DFT results

r2SCAN+rVV10 run on isolated Nb atom adsorbed at the B-type ledge of Rh(111) (triangular microfacet geometry) (remark: this method missed its lab check on barriers; the adatom is metastable, as it's lower once it enters or rearranges the surface; the slab's magnetism may be an artefact) finished: energy barrier for adatom hops across the upper terrace = 0.400 eV, step-edge diffusion barrier (hopping along the step's foot) = 0.424 eV, step-descent barrier by hopping, from the upper step edge = 0.645 eV, excess energy of the hop-down transition state over the terrace-hop transition state = 0.911 eV, step-edge exchange barrier for downward transport, referenced to the adatom at the upper edge = 0.023 eV, Ehrlich–Schwoebel barrier for exchange (step-descent saddle energy minus terrace saddle energy) = 0.289 eV